DFT results

PET-OMat-S (machine-learned potential) run on Mg2CuAlS4 [No. 121] finished: lowest optical phonon at the zone centre (negative if imaginary) = 90.85 cm⁻¹
PET-OMat-S (machine-learned potential) run on La2Ru3CoIn4 [P-4m2] finished: lowest optical phonon at the zone centre (negative if imaginary) = -41.87 cm⁻¹
PET-OMat-S (machine-learned potential) run on HfWN [No. 129] finished: lowest optical phonon at the zone centre (negative if imaginary) = 102.2 cm⁻¹
SevenNet-l3i5 (machine-learned potential) run on PtPd15 [P-6m2] finished: lowest optical phonon at the zone centre (negative if imaginary) = 58.19 cm⁻¹
MACE-MPA-0 (machine-learned potential) run on CaCoNiSiGe [No. 99] finished: lowest optical phonon at the zone centre (negative if imaginary) = 51.91 cm⁻¹
SevenNet-0+D3(BJ) (machine-learned potential) run on As4SO7 [No. 2] finished: lowest optical phonon at the zone centre (negative if imaginary) = 33.40 cm⁻¹
LDA run on In2PbF4 [No. 139] finished: lowest optical phonon at the zone centre (negative if imaginary) = 60.11 cm⁻¹
PET-MAD-S 1.6 (machine-learned potential) run on Hf4TaN4 [No. 87] finished: lowest optical phonon at the zone centre (negative if imaginary) = 111.1 cm⁻¹
PBEsol run on B6Sb [No. 166] finished: lowest optical phonon at the zone centre (negative if imaginary) = 157.6 cm⁻¹, mean electronic relative permittivity = 8.554, long-wavelength refractive index (mean over directions) = 2.925, birefringence (extraordinary less ordinary index) = 0.102
EAM (force field) run on Co4Ni [No. 71] finished: lowest optical phonon at the zone centre (negative if imaginary) = 114.0 cm⁻¹
PET-OMAD-S (machine-learned potential) run on Ga3SbAs2 [No. 119] finished: lowest optical phonon at the zone centre (negative if imaginary) = 60.94 cm⁻¹
BLYP run on YSc2InAs [No. 123] finished: lowest optical phonon at the zone centre (negative if imaginary) = -62.91 cm⁻¹
PET-OMat-S (machine-learned potential) run on ordered Hg0.25Mg0.75S [No. 160] finished: lowest optical phonon at the zone centre (negative if imaginary) = 33.18 cm⁻¹
MACE-MPA-0 (machine-learned potential) run on CoPd2Ge4 [No. 12] finished: lowest optical phonon at the zone centre (negative if imaginary) = 70.79 cm⁻¹
MACE-MPA-0 (machine-learned potential) run on α-NbO2 [I41/a], +2.4% shear strain between [001] and [110] finished: lowest optical phonon at the zone centre (negative if imaginary) = 67.87 cm⁻¹
rigid-ion Morse (force field) run on Sc2SiO5 [No. 62] finished: lowest optical phonon at the zone centre (negative if imaginary) = 104.9 cm⁻¹